crystal, symmetry, theory, inverse range of the screening [Å⁻¹]
indium(I) bromide, "Pm-3m, #221", a fit to the RPA's screening (on r2SCAN's bands), 1.16